First-principles data

Q: What does r2SCAN meta-GGA give for WMo3N2 (space group Cm) (biaxially strained by -4.5% in the (001) plane, cell otherwise fixed)?
A: The density of states N(E) averaged over approximately E_F ± 0.4 eV is 0.542 states/eV per atom and the mean biaxial stress (tension positive) is -40.70 GPa.

Q: What does rev-vdW-DF2 give for Mo6CaS8 (space group R-3) (+1.6% uniaxial strain along [0001]) (remark: doubtful)?
A: The density of states N(E) averaged over approximately E_F ± 0.4 eV is 0.452 states/eV per atom.

Q: What does DFT (PBEsol) give for Ru11Rh (space group Amm2)?
A: The density of states N(E) averaged over approximately E_F ± 0.4 eV is 0.817 states/eV per atom.

Task: estimate the LDA (VWN) result for HfAg3 (space group P6_3/mmc).
Answer: density of states N(E) averaged over approximately E_F ± 0.4 eV 0.946 states/eV per atom

Q: What does DFT (PBE) give for Fe9Pt2Pd (space group P4/mmm) (+4.5% biaxial strain in the (100) plane, other dimensions held)?
A: The density of states N(E) averaged over approximately E_F ± 0.4 eV is 1.117 states/eV per atom, the electron spin polarization in an energy window around E_F is -67.45 %, the maximum local spin moment is 2.922 μB, the E_strain is 50.14 meV atom⁻¹ and the mean biaxial stress (tension positive) is 12.12 GPa.

Q: What does DFT (PBE) give for lacunar spinel Mo4AlS8 (space group F-43m) (ε_biax = -1.5% in the (001) plane) (remark: doubtful: the average over energy may be far from the value at the Fermi level itself, and can even change the other way)?
A: The density of states N(E) averaged over approximately E_F ± 0.4 eV is 0.368 states/eV per atom.

Task: estimate the r2SCAN meta-GGA result for vanadium dioxide(B) (space group C2/m).
Answer: density of states N(E) averaged over approximately E_F ± 0.4 eV 0.350 states/eV per atom, electron spin polarization in an energy window around E_F 99.98 % and maximum local spin moment 0.952 μB

Task: estimate the DFT (PBEsol) result for Co4NiSi10 (space group R-3m) (ε_biax = +3% in the (0001) plane).
Answer: density of states N(E) averaged over approximately E_F ± 0.4 eV 0.308 states/eV per atom, E_strain 24.25 meV atom⁻¹ and mean biaxial stress (tension positive) 10.03 GPa

Q: What does optB88-vdW give for ZrTa3Si2 (space group Pmc2_1) (ε_biax = +3% in the (001) plane)?
A: The density of states N(E) averaged over approximately E_F ± 0.4 eV is 0.619 states/eV per atom.

Task: estimate the DFT (PBE) result for Mn3NiCu2Al6 (space group P2/m) (3 GPa).
Answer: density of states N(E) averaged over approximately E_F ± 0.4 eV 0.457 states/eV per atom, electron spin polarization in an energy window around E_F -18.69 % and maximum local spin moment 2.093 μB

Q: What does DFT (PBEsol) give for Zr2CuSe4 (space group Fd-3m) (ε_biax = +0.5% in the (110) plane)?
A: The density of states N(E) averaged over approximately E_F ± 0.4 eV is 0.378 states/eV per atom, the E_strain is 0.335 meV atom⁻¹ and the mean biaxial stress (tension positive) is 0.511 GPa.

Task: estimate the PBE+D3(BJ) result for W3MoSe2Te6 (space group Pm).
Answer: density of states N(E) averaged over approximately E_F ± 0.4 eV 0.292 states/eV per atom